Al₄As₄GaP (space group R3m, no. 160) was studied in DFT (PBEsol), where its mass per unit volume equals 3.785 g/cm³, its ⟨dNN⟩ equals 2.425 angstrom, its a-axis lattice constant equals 3.980 angstrom, its lattice parameter c equals 48.76 angstrom and its mean bond length between the Al site and its 4 nearest neighbours equals 2.441 angstrom. CaCu2SeS (space group C2/m) was studied in r²SCAN+rVV10, where its cell volume per atom equals 18.0 Å³ per atom. Within HSE06 hybrid DFT, magnesium hexafluorostannate (MgSnF₆) (space group R3̄, no. 148) is found to have a lowest zone-center optical phonon frequency (negative if imaginary) of 61.66 1/cm. Within DFT (PBEsol), AlB2-type chromium diboride (space group P6/mmm, no. 191) (+1.5% biaxial strain in the (11-20) plane) is found to have a magnetization M of 0.26 μ_B/atom. Within r2SCAN meta-GGA, AlGa₃O₈Zn₂ (space group R3̄m, no. 166) (+3% biaxial strain in the (0001) plane, other dimensions held) is found to have a total (electronic + ionic) dielectric constant of 11.9. AlCoIrTi (space group Pmmm, no. 47) was studied in DFT (PBEsol), where its magnetization M equals 0.22 μ_B/atom. Within HSE06 hybrid DFT, γ-silicon nitride (+3% biaxial strain in the (111) plane, other dimensions held) is found to have a lowest zone-center optical phonon frequency (negative if imaginary) of 300.2 1/cm. Within DFT (PBEsol), MoSi2-type Al₂Os is found to have a lowest zone-center optical phonon frequency (negative if imaginary) of 252.8 1/cm, a κl,avg (300 K) of 21.12 W m-1 K-1, a lattice thermal conductivity perpendicular to the c axis at room temperature of 21.11 W m-1 K-1, a κL along the c axis at room temperature of 21.14 W m-1 K-1 and an average lattice thermal conductivity of the isotopically pure crystal at room temperature of 21.46 W m-1 K-1.